Computed values

1. cubic GaAs, gallium-site tungsten, charge 0, spin 1/2, about D2d symmetry, nucleus: Ga with 4 As at 2.45 to 2.46 Å, 8.02 Å from the atom with the most spin, mean of 4 alike: HSE (remark: the ground state is unsure; the isotropic part lacks core polarization) isotropic hf interaction constant a of ⁶⁹Ga 6.12 MHz, ⁶⁹Ga anisotropic hyperfine parameter b (A∥ = a + 2b) 0.40 MHz
2. wurtzite GaN, zinc–manganese defect pair (Zn$_{\mathrm{Ga}}$–Mn$_{\mathrm{Ga}}$), charge +1, spin 1, about Cs symmetry, nucleus: Ga with 4 N at 1.92 to 2.02 Å, 3.19 Å from the atom with the most spin, mean of 2 alike: r2SCAN on HSE06 geometries (remark: the isotropic part lacks core polarization; in a test radical the isotropic part was over 25% off the all-electron value) isotropic hf interaction constant a of ⁶⁹Ga 29.4 MHz, ⁶⁹Ga anisotropic hyperfine parameter b (A∥ = a + 2b) 2.37 MHz
3. β-Ga2O3 (space group C2/m), C on O's site, charge -1, spin 1/2, on the O site with 3 Ga at a mean 1.87 Å, about Cs symmetry, nucleus: Ga with 1 C at 1.90 Å and 5 O at 1.97 to 2.24 Å, 1.9 Å from the atom with the most spin: r2SCAN on HSE06 geometries (remark: the isotropic part lacks core polarization; in a test radical the isotropic part was over 25% off the all-electron value) isotropic hf interaction constant a of ⁶⁹Ga -233 MHz, ⁶⁹Ga anisotropic hyperfine parameter b (A∥ = a + 2b) 6.68 MHz